DFT results

Formula, Space group, Theory, Result, experiment
CdSiSbCl, #156, rev-vdW-DF2, density ρ 4.333 g/cm^3; mean nearest-neighbour distance 2.614 Å; cell parameter a 4.237 Å; lattice parameter c 14.68 Å; mean first-shell distance at the Sb site 2.696 Å, -
rock-salt NaF, -, GGA-PBEsol, density ρ 2.812 g/cm^3; mean nearest-neighbour distance 2.314 Å; cell parameter a 4.629 Å; average of the 6 shortest interatomic distances from the Na site 2.314 Å, "density = 2.79 g/cm³ (villiaumite, cubic), a = 4.634 Å (villiaumite, rock salt, 298 K, X-ray diffraction)"
magnesium copper zinc oxide MgCuZn₂O₄, #8, GGA-PBEsol, density ρ 4.996 g/cm^3; mean nearest-neighbour distance 1.951 Å; cell parameter a 11.75 Å; length of lattice vector b 3.239 Å; lattice parameter c 5.603 Å; angle β between the conventional lattice vectors a and c 118.3 °, -
ordered Zn₀.₂₅Cd₀.₇₅S₀.₅Se₀.₅, #156, GGA-PBEsol, density ρ 5.181 g/cm^3; mean nearest-neighbour distance 2.489 Å; cell parameter a 4.128 Å; lattice parameter c 13.57 Å; average of the 4 shortest interatomic distances from the Zn site 2.454 Å, -